Simulation summary

| Formula | Space group | Functional | Result |
|---|---|---|---|
| K3SrF7 | Cm | r2SCAN meta-GGA | nearest neighbours (F–F) 1.97 Å; nearest neighbours (Sr–F) 2.34 Å; nearest neighbours (K–F) 2.59 Å |
| BiSn$_{2}$Ba | Cmcm | r2SCAN+rVV10 | nearest neighbours (Sn–Sn) 2.88 Å; nearest neighbours (Sn–Bi) 3.16 Å; nearest neighbours (Ba–Sn) 3.64 Å |